First-principles data

FeO4P in C2221, No. 20, aluminum at the iron position, 1 in 4
functional: r2SCAN
remark: not the ground state
cell spin magnetic moment: 15 μ_B
highest spin moment of any atom: 3.930 μ_B

Ba2CuSi2O7 in P-421m, N substituting for O (site 1 of 3), 1 in 28
functional: PBEsol
cell spin magnetic moment: 5 μ_B
highest spin moment of any atom: 0.642 μ_B

KO8S2V in R-3, No. 148, neutral oxygen vacancy (4-fold site), 36-atom cell
functional: PBEsol
cell spin magnetic moment: 6 μ_B
highest spin moment of any atom: 1.602 μ_B

NbNi4Rh in F-43m, No. 216, neutral niobium vacancy, 24-atom cell
functional: r2SCAN
remark: doubtful: two programs disagree under PBEsol
cell spin magnetic moment: 9.161 μ_B

monoclinic InO4V in C2/m, No. 12, niobium at the indium position (site 1 of 2), 25% Nb
functional: LDA
cell spin magnetic moment: 2 μ_B
highest spin moment of any atom: 0.701 μ_B

Ba2BiO6Sc in Fm-3m, No. 225, tin at the bismuth position, 1 in 4
functional: PBEsol
remark: doubtful
cell spin magnetic moment: 0.301 μ_B
highest spin moment of any atom: 0.027 μ_B

Sr2SiCN4 in C2/m, B substituting for Si, 1 in 4
functional: MS2
cell spin magnetic moment: 1 μ_B
highest spin moment of any atom: 0.345 μ_B

GaSe in P-6m2, Cr substituting for Ga (site 1 of 2), 1 in 16
functional: MS1
remark: doubtful: the moment doesn't fit the electron count, so bands are partly filled on this k-mesh
cell spin magnetic moment: 3.111 μ_B
highest spin moment of any atom: 3.255 μ_B

BiNaO6Ti2 in P4mm, No. 99, neutral sodium vacancy, 40-atom cell
functional: HSE06
remark: doubtful
cell spin magnetic moment: 0.250 μ_B
highest spin moment of any atom: 0.038 μ_B

rutile O2Sn, phosphorus at the oxygen position, 12.5% P
functional: BLYP+SOC
cell spin magnetic moment: 0.984 μ_B
highest spin moment of any atom: 0.396 μ_B
largest absolute orbital contribution to an atom's magnetic moment: 0.000 μ_B

rock-salt ZnO in Fm-3m, V substituting for Zn, 3.7% V
functional: PBEsol
remark: doubtful: the moment doesn't fit the electron count, so bands are partly filled on this k-mesh
cell spin magnetic moment: 2.333 μ_B
highest spin moment of any atom: 1.895 μ_B

ScNiNO in Pmmm, neutral O vacancy, 32-atom cell
functional: r2SCAN+rVV10
cell spin magnetic moment: 0.000 μ_B
highest spin moment of any atom: 1.533 μ_B

HgK2SeTe in P21/m, No. 11, antimony at the selenium position, 1 in 6
functional: r2SCAN+rVV10
cell spin magnetic moment: 1 μ_B
highest spin moment of any atom: 0.363 μ_B

Co3Cu in P-6m2, No. 187, aluminum at the cobalt position (site 2 of 4), 4.17% Al
functional: PBEsol
remark: doubtful: the k-mesh, or the interpolation on it, may be too coarse
cell spin magnetic moment: 34.95 μ_B

Hf3Ti2S10, Cl substituting for S (site 3 of 5) in a sheet, 1 in 20
functional: HSE06
remark: doubtful
cell spin magnetic moment: 1 μ_B

cristobalite-type GeO2 in P41212, No. 92, bromine at the oxygen position, 1 in 16
functional: LDA
cell spin magnetic moment: 1 μ_B
highest spin moment of any atom: 0.574 μ_B